First-principles data

[HSE06 + one-dimensional multiphonon theory] hexagonal La2O3 (P-3m1), Fe on La's site, net spin 5 μB at charge 0 and 4 μB at charge -1 (remark: the carrier changes its orbital on the way; one vibration describes it poorly; the host also self-traps holes; other routes probably dominate; such values missed their lab check badly, and real capture can be far faster): hole capture cross-section σp at 300 K via direct multiphonon emission, defect charge q = -1 before capture = 1.7e-21 cm², hole capture cross-section σp at 150 K via direct multiphonon emission, defect charge q = -1 before capture = 2.9e-22 cm², hole capture cross-section σp at 450 K via direct multiphonon emission, defect charge q = -1 before capture = 1.2e-20 cm², Cp (300 K, direct multiphonon capture, defect charge q = -1 before capture) = 1.3e-14 cm³/s, activation energy of the hole capture cross section near 300 K for charge state -1 = 0.11 eV
[optB88-vdW on rev-vdW-DF2 geometries] bare tetragonal SrTiO3(001), SrO-ended, ordered monolayer of the amine C6H7N (R-NH2 → RNH2*, R = phenyl) (remark: this kind of calculation missed its lab check; at one density or more, protons moved, so the layer isn't quite the equation's product): molecular areal density of lowest energy per molecule (candidates 2.2, 3.3 and 4.95) = 2.20 molecules/nm²